Computed values

Formula; Space group; Case; experiment; Method; Workfunction [eV]
(0001)-oriented t-Te surface; -; film 9.9 angstroms in thickness; Te (P3121): work function = 4.7 eV (polycrystal, preferred literature value); PBE; 4.48
(001)-oriented Bi2In2Ni3 surface; C2/m, No. 12; film 10.2 angstroms in thickness; -; r2SCAN; 3.87